First-principles data

compound & symmetry & method & result \\
\hline
Rh$_2$Nb$_5$Ta & P$\bar{4}$m2 & r²SCAN & ε$_2$^inter(3 eV) 19; ε$_2$^inter(5 eV) 13 \\
AgMgScY & P4mm & r²SCAN & ε$_2$^inter(0.5 eV) 64; ε$_2$^inter(0.75 eV) 39; ε$_2$^inter(1 eV) 27; ε$_2$^inter(1.25 eV) 18; ε$_2$^inter(1.5 eV) 15; ε$_2$^inter(2 eV) 14 \\
Ir$_3$RhLa$_2$ & R$\bar{3}$m & r²SCAN & ε$_2$^inter(0.5 eV) 83; ε$_2$^inter(0.75 eV) 67; ε$_2$^inter(1 eV) 53; ε$_2$^inter(1.25 eV) 63; ε$_2$^inter(1.5 eV) 55; ε$_2$^inter(2 eV) 26 \\
Zn$_4$PtPdTi$_2$ & P$\bar{4}$m2 & r²SCAN & ε$_2$^inter(3 eV) 14; ε$_2$^inter(5 eV) 12 \\
SnAg$_8$Mg$_2$ & C2/m & r²SCAN & ε$_2$^inter(3 eV) 6.0; ε$_2$^inter(5 eV) 3.2 \\
SnTcHf & I4/mmm & r²SCAN & ε$_2$^inter(0.5 eV) 13; ε$_2$^inter(0.75 eV) 13; ε$_2$^inter(1 eV) 15; ε$_2$^inter(1.25 eV) 15; ε$_2$^inter(1.5 eV) 19; ε$_2$^inter(2 eV) 20 \\
Sr2Pd4PtGe3 & P-4m2 & r²SCAN & ε$_2$^inter(0.5 eV) 70; ε$_2$^inter(0.75 eV) 40; ε$_2$^inter(1 eV) 26; ε$_2$^inter(1.25 eV) 19; ε$_2$^inter(1.5 eV) 16; ε$_2$^inter(2 eV) 13 \\
AlZn$_3$Y$_2$ & Imm2 & r²SCAN & ε$_2$^inter(0.5 eV) 82; ε$_2$^inter(0.75 eV) 37; ε$_2$^inter(1 eV) 27; ε$_2$^inter(1.25 eV) 17; ε$_2$^inter(1.5 eV) 12; ε$_2$^inter(2 eV) 7.3 \\
Hg$_2$Na$_3$ & P4$_2$/mnm & r²SCAN & ε$_2$^inter(3 eV) 6.0; ε$_2$^inter(5 eV) 2.5 \\
Heusler AlTiPd$_2$ & Fm$\bar{3}$m & r²SCAN & ε$_2$^inter(0.5 eV) 38; ε$_2$^inter(0.75 eV) 44; ε$_2$^inter(1 eV) 30; ε$_2$^inter(1.25 eV) 20; ε$_2$^inter(1.5 eV) 21; ε$_2$^inter(2 eV) 14 \\
In$_4$Pd$_{15}$Zr & P4/mmm & r²SCAN & ε$_2$^inter(3 eV) 12; ε$_2$^inter(5 eV) 6.1 \\
Zn$_4$Pd$_{15}$Sb & P4/mmm & r²SCAN & ε$_2$^inter(0.5 eV) 138; ε$_2$^inter(0.75 eV) 68; ε$_2$^inter(1 eV) 39; ε$_2$^inter(1.25 eV) 27; ε$_2$^inter(1.5 eV) 23; ε$_2$^inter(2 eV) 21 \\
AlZn$_2$Rh$_3$ & Cmmm & r²SCAN & ε$_2$^inter(0.5 eV) 24; ε$_2$^inter(0.75 eV) 16; ε$_2$^inter(1 eV) 14; ε$_2$^inter(1.25 eV) 13; ε$_2$^inter(1.5 eV) 12; ε$_2$^inter(2 eV) 13 \\
SnGa$_2$AuBa & Imm2 & r²SCAN & ε$_2$^inter(0.5 eV) 89; ε$_2$^inter(0.75 eV) 46; ε$_2$^inter(1 eV) 35; ε$_2$^inter(1.25 eV) 22; ε$_2$^inter(1.5 eV) 22; ε$_2$^inter(2 eV) 17 \\
Pd$_4$La$_2$SrGe$_4$ & Immm & r²SCAN & ε$_2$^inter(0.5 eV) 64; ε$_2$^inter(0.75 eV) 49; ε$_2$^inter(1 eV) 30; ε$_2$^inter(1.25 eV) 21; ε$_2$^inter(1.5 eV) 12; ε$_2$^inter(2 eV) 9.4 \\
In$_5$PtMg & P4/mmm & r²SCAN & ε$_2$^inter(3 eV) 8.2; ε$_2$^inter(5 eV) 3.4 \\
La$_8$Sb$_3$AsTe$_4$ & R$\bar{3}$m & r²SCAN+rVV10 & ε$_2$^inter(3 eV) 8.1; ε$_2$^inter(5 eV) 8.8 \\
Bi$_2$Ti$_4$P & I4/mcm & r²SCAN & ε$_2$^inter(3 eV) 13; ε$_2$^inter(5 eV) 11 \\
Ag$_4$La & I4/mmm & r²SCAN & ε$_2$^inter(0.5 eV) 66; ε$_2$^inter(0.75 eV) 34; ε$_2$^inter(1 eV) 21; ε$_2$^inter(1.25 eV) 22; ε$_2$^inter(1.5 eV) 28; ε$_2$^inter(2 eV) 9.3 \\
Sn$_3$PtNb$_{12}$ & Pmmm & r²SCAN & ε$_2$^inter(3 eV) 18; ε$_2$^inter(5 eV) 10 \\
Al$_4$Au$_3$MgBa$_2$ & P$\bar{4}$m2 & r²SCAN & ε$_2$^inter(3 eV) 8.9; ε$_2$^inter(5 eV) 5.6 \\
AgCuPdMg$_3$Y$_3$ & P$\bar{6}$ & r²SCAN & ε$_2$^inter(0.5 eV) 99; ε$_2$^inter(0.75 eV) 59; ε$_2$^inter(1 eV) 30; ε$_2$^inter(1.25 eV) 20; ε$_2$^inter(1.5 eV) 21; ε$_2$^inter(2 eV) 16 \\
Ag3Pd3Se8 & R-3m & r²SCAN & ε$_2$^inter(3 eV) 8.9; ε$_2$^inter(5 eV) 3.2 \\
Al$_{20}$V$_2$Ce & Fd$\bar{3}$m & r²SCAN & ε$_2$^inter(3 eV) 19; ε$_2$^inter(5 eV) 9.0 \\